Simulation summary

LiNbO3-type ZnGeO3 [R3c], self-trapped electron | r²SCAN (remark: no self-trapped carrier was found) | polaron binding energy: 0.00 eV
diopside (CaMgSi2O6) [C2/c], (110) surface, ending in O over Mg, from the bulk band edges | r²SCAN | ionization potential: 7.7 eV
BGO (Bi4Ge3O12), Ge vacancy defect (Vac_Ge) | r2SCAN with HSE06 band edges | N_unpaired (q = -4): 0.00
C12H12BIN8Pb [P-1], (011) surface, ending in I (out of CNH3I) over H, Pb, C (out of C2H), N, half a plane of H, CH (out of C2H), NH, C, C2N, CNH3 (out of CNH3I) and CH | r2SCAN+rVV10 | unoccupied surface-state position below the conduction band edge: 0.36 eV | tensile surface stress τ averaged over in-plane directions: 0.0 N/m
monoclinic HfO2 [P21/c], C on O's site next to Nb on Hf's site | HSE (remark: C_O–Nb_Hf(+5) may not be converged) | metastable (+6/+5) transition level above the valence band: 1.24 eV | metastable (+6/+5) transition level below the conduction band: 4.44 eV
Cs2Bi2MnS5 [Pnma], (100) slab, Cs termination above Cs and S | r2SCAN+rVV10 | calculated surface bandgap Eg: 1.31 eV
BaAg3Al2 [Cmcm], (100) surface, ending in half a plane of BaAg over AgAl | r²SCAN | WF: 2.6 eV
V5Ga2C3 [R-3m], (0001) slab, V termination above C | r²SCAN | WF: 4.8 eV
Sc3Si5 [Fdd2], (031) slab, Si termination above 2 Si | r²SCAN | WF: 4.2 eV
BaSrRhGa [R3m] | r2SCAN+rVV10 | E_exfol: 40.3 meV Å⁻² | exfoliation energy: 163 meV per atom | density of states D(EF) of the free-standing layer: 0.83 per eV per atom | electrostatic potential step across the monolayer: 0.07 eV | layer thickness z_max − z_min from atomic coordinates: 4.11 Å
GeSeS [P21/c], S on Ge's site | HSE (remark: further charges may be stable) | (+2/0) transition level above the valence band: 0.93 eV | (+2/0) transition level below the conduction band: 1.68 eV
YGaS3 [Ama2], S vacancy defect (Vac_S), site 4b, x/a = 0.25, y/b = 0.07, z/c = 0.71 | r2SCAN+rVV10 with HSE06 band edges | (+2/0) transition level above the valence band: 1.74 eV | (+2/0) transition level below the conduction band: 1.10 eV | (0/−1) acceptor level above the valence band: 2.21 eV | (0/−1) acceptor level below the conduction band: 0.63 eV | (−1/−2) double acceptor level above the valence band: 2.36 eV | (−1/−2) double acceptor level below the conduction band: 0.48 eV
Ge0.976Hf0.024O2 [P4_2/mnm], chemically disordered alloy | HSE | calculated band-gap energy (incl. SOC): 3.74 eV | calculated band gap bowing parameter: 2.00 eV
half-Heusler TiPtGe [F-43m], P substituting for Ge (P_Ge) | DD-RSH-CAM (remark: further charges may be stable) | (+1/0) donor level above the valence band: 1.38 eV | (+1/0) donor level below the conduction band: 0.02 eV
LiBa2ReN4 [P2_1/m], Mn substituting for Li (Mn_Li) | r2SCAN with HSE06 band edges (remark: further charges may be stable) | (+3/+2) triple donor level above the valence band: 0.36 eV | (+3/+2) triple donor level below the conduction band: 2.46 eV | (+2/+1) double donor level above the valence band: 0.48 eV | (+2/+1) double donor level below the conduction band: 2.34 eV | (+1/0) donor level above the valence band: 2.63 eV | (+1/0) donor level below the conduction band: 0.20 eV
Hg2ZnTe3 [Cc], Hg self-interstitial (Hg_i), growth conditions most conducive to defect formation | r2SCAN+rVV10 with HSE06 band edges (remark: further charges may be stable) | defect formation enthalpy with the Fermi energy at midgap: 1.25 eV